OH-terminated anatase TiO2(001) (4.7 terminal OH nm⁻²), surface Ti atom (bonded to 5 O; 1.7 Å below the surface's top heavy atom; one of 9 alike) by PBEsol ΔSCF on r2SCAN+rVV10 geometries (remark: the real surface's full reconstruction is left out; its calibration, in a metal, may not carry over; less sure for a transition metal in a compound) → Ti 2p3/2 binding energy (referenced to the vacuum level, calibrated to one measured line) 462.79 eV